Computed values

With r2SCAN+rVV10, we obtain for ZnCdMgTeO6 (No. 33) a net spin moment of 0.00 μB per atom.